Calculated properties

HSE06-D3(BJ) on r2SCAN+rVV10 geometries predicts that one N2 molecule on unsupported graphene containing a single-hexagon pore of six vacant sites (transition-state structure for through-plane transport) (remark: a lower path may be missing; the gas bonds to the opening on its way, and may stay there; the molecule can also react with the sheet) has a magnitude of the largest atomic moment opposing the main one, in its PAW sphere of 0.59 μ_B and a largest absolute atomic moment inside the PAW augmentation sphere of 0.59 μ_B.